First-principles data

According to transition-state theory on optB88-vdW//r2SCAN+rVV10, the reaction MoCl5 → MoCl4* + Cl* at a full inhibitor layer of trimethoxy(propyl)silane (bound by Si(nPr)(OMe)3 → SiC5H13O2* + CH2O* + ½ H2; 2.0 per nm²), less one molecule per cell, on clean tungsten (110) surface (1.48 nm² slab cell, gas phase at 10 Pa) (remark: not checked against measurements; from a constrained structure, not a true saddle; other bonds change too; the reference layer relaxed to a lower form; with estimated vibrations) has a lg(k_rev/s⁻¹), T = 400 °C of 8.5.